DFT results

Task: estimate the DFT (PBEsol) result for a Cr substitutional on Si in 4H-carborundum (4H, Si(h) site, neutral charge state, 2 unpaired electrons) (remark: from a small supercell, whose images affect the defect strongly).
Answer: Cr–C distance to the 4 nearest C neighbors 1.93 Å and radial force constant k$_r$ between Cr and each of its 4 nearest C neighbours 10.3 eV/Å²